Computed values

Q: What does DFT-r2SCAN give for SnSi4 (Cm) (remark: doubtful: it includes the strain energy of another functional's geometry)?
A: The enthalpy of formation is 0.10 eV/atom.